DFT results

Formula	Symmetry	System	Theory	Result
rutile-type WO$_{2}$	-	-	SOGGA	density of states within about 0.4 eV of the Fermi level 0.266 states/eV per atom
MnSnSe$_{4}$	-	two-dimensional crystal	HSE06	density of states within about 0.4 eV of the Fermi level 0.119 states/eV per atom; spin polarisation near the Fermi level 21.70 %; largest spin moment on one atom 3.536 μB
Ca$_{2}$AgIn$_{8}$	P4/mmm, tetragonal	-	PBEsol	density of states within about 0.4 eV of the Fermi level 0.435 states/eV per atom
Sc$_{8}$As$_{3}$Se$_{4}$	C2/m, monoclinic	-	r2SCAN	density of states within about 0.4 eV of the Fermi level 0.468 states/eV per atom
Ag$_{5}$Au$_{3}$	Pmm2, orthorhombic	-	mBEEF	density of states within about 0.4 eV of the Fermi level 0.277 states/eV per atom
V2AlC MAX phase	P63/mmc	Cu substituting for V, 1 in 16	LDA	density of states within about 0.4 eV of the Fermi level 0.563 states/eV per atom
MnFe$_{5}$Ni$_{6}$	P4/mmm, tetragonal	platinum-for-nickel substitution ($\mathrm{Pt_{Ni}}$) (site 2 of 3), 16.7% Pt doping	SOGGA	density of states within about 0.4 eV of the Fermi level 0.924 states/eV per atom; spin polarisation near the Fermi level -17.20 %; net spin moment of the cell 18.12 μB; largest spin moment on one atom 2.638 μB
TiFeSi	P-62m	-	HSE06	density of states within about 0.4 eV of the Fermi level 0.379 states/eV per atom; spin polarisation near the Fermi level -31.76 %; largest spin moment on one atom 2.659 μB
Sr3Pd4Sb4	Pmmm	neutral Sb-on-Pd antisite (site 2 of 3), 33-atom cell	rev-vdW-DF2	density of states within about 0.4 eV of the Fermi level 0.388 states/eV per atom
Mg$_{2}$Ir$_{2}$Ga	P4/mbm, tetragonal	-	SCAN	density of states within about 0.4 eV of the Fermi level 0.216 states/eV per atom
WC-type ZrTe	-	strontium-for-zirconium substitution ($\mathrm{Sr_{Zr}}$), 1 out of 18	HSE06	density of states within about 0.4 eV of the Fermi level 0.280 states/eV per atom
EuAg$_{4}$In$_{8}$	C2/m, monoclinic	lithium-for-silver substitution ($\mathrm{Li_{Ag}}$), 1 out of 8	r2SCAN	density of states within about 0.4 eV of the Fermi level 0.447 states/eV per atom; spin polarisation near the Fermi level 28.04 %; net spin moment of the cell 14.13 μB; largest spin moment on one atom 6.978 μB
NaLiNiO$_{2}$	P3m1, trigonal	-	LDA	density of states within about 0.4 eV of the Fermi level 0.458 states/eV per atom; spin polarisation near the Fermi level -77.65 %; largest spin moment on one atom 1.448 μB
Hf$_{2}$ZrVN$_{4}$	R3m, rhombohedral	-	optB88-vdW	density of states within about 0.4 eV of the Fermi level 0.497 states/eV per atom
TiNbNi	Ima2, orthorhombic	-	PBEsol	density of states within about 0.4 eV of the Fermi level 1.106 states/eV per atom
Ca2Ag3Ga4Al	P-4m2	-	v2-sregTM	density of states within about 0.4 eV of the Fermi level 0.422 states/eV per atom
La$_{2}$NiAl$_{4}$Ge$_{2}$	I4/mmm, tetragonal	-	r2SCAN	density of states within about 0.4 eV of the Fermi level 0.433 states/eV per atom
La3Ir2	R-3	Sr substituting for La (10-fold site), 11.1% Sr	HSE06	density of states within about 0.4 eV of the Fermi level 0.526 states/eV per atom
Nb$_{5}$Al	C2/m, monoclinic	cadmium-for-aluminum substitution ($\mathrm{Cd_{Al}}$), 1 out of 4	r2SCAN	density of states within about 0.4 eV of the Fermi level 0.898 states/eV per atom
CoPtSe4	-	neutral Co vacancy in a sheet, 36-atom cell	PBEsol	density of states within about 0.4 eV of the Fermi level 0.485 states/eV per atom
Ru$_{2}$FeAl	R-3m, rhombohedral	iridium-for-ruthenium substitution ($\mathrm{Ir_{Ru}}$), 1 out of 16	PBEsol	density of states within about 0.4 eV of the Fermi level 0.717 states/eV per atom; net spin moment of the cell 0.081 μB; largest spin moment on one atom 2.786 μB; spin polarisation near the Fermi level -1.28 %
Ca2Ir3ZnGa4	P-4m2	-	SG4	density of states within about 0.4 eV of the Fermi level 0.464 states/eV per atom
tetragonal SrCuO$_{2}$	-	nickel-for-copper substitution ($\mathrm{Ni_{Cu}}$), 1 out of 8	PBEsol	density of states within about 0.4 eV of the Fermi level 0.379 states/eV per atom; largest spin moment on one atom 0.344 μB
Nb$_{6}$IrSn	Pm-3, cubic	-	HSE06	density of states within about 0.4 eV of the Fermi level 0.767 states/eV per atom
Fe$_{6}$CoPd$_{3}$Ni$_{2}$	P4mm, tetragonal	lithium-for-palladium substitution ($\mathrm{Li_{Pd}}$) (site 2 of 3), 16.7% Li doping	PBEsol	density of states within about 0.4 eV of the Fermi level 0.898 states/eV per atom; spin polarisation near the Fermi level -49.19 %; net spin moment of the cell 39.8 μB; largest spin moment on one atom 2.838 μB
Ba$_{2}$NiSbO$_{6}$	Fm-3m, cubic	silicon-for-antimony substitution ($\mathrm{Si_{Sb}}$), 1 out of 4	HSE06	density of states within about 0.4 eV of the Fermi level 0.136 states/eV per atom
Hf$_{3}$P	I-4, tetragonal	titanium-for-hafnium substitution ($\mathrm{Ti_{Hf}}$) (14-fold site), 8.33% Ti doping	HSE12	density of states within about 0.4 eV of the Fermi level 0.382 states/eV per atom
beta-Mn-type Mo$_{3}$Co$_{2}$N	-	-	PBEsol	density of states within about 0.4 eV of the Fermi level 0.967 states/eV per atom; spin polarisation near the Fermi level -30.43 %; largest spin moment on one atom 0.929 μB
WPd2	Immm	neutral W vacancy, 27-atom cell	PBEsol	density of states within about 0.4 eV of the Fermi level 0.629 states/eV per atom
BaCaIr$_{2}$N$_{2}$	P-4m2, tetragonal	neutral interstitial iridium ($\mathrm{Ir_{i}}$), 24-atom supercell	AM05	density of states within about 0.4 eV of the Fermi level 0.343 states/eV per atom
AgCu5P	P4/mmm	neutral Cu-on-P antisite, 28-atom cell	PBEsol	density of states within about 0.4 eV of the Fermi level 0.339 states/eV per atom
YRhPt	Imma, orthorhombic	neutral platinum on the yttrium site ($\mathrm{Pt_{Y}}$), 36-atom supercell	HSE06	density of states within about 0.4 eV of the Fermi level 0.562 states/eV per atom